DFT results

fully quasi-harmonic phonons in HSE06 (with r2SCAN's k-mesh correction) gives the yttrium tungsten oxide Y₆WO₁₂ [R3̄] a full-QHA orientation-averaged linear expansion coefficient α_L at room temperature with the HSE06 hybrid functional of 9.2 10⁻⁶/K.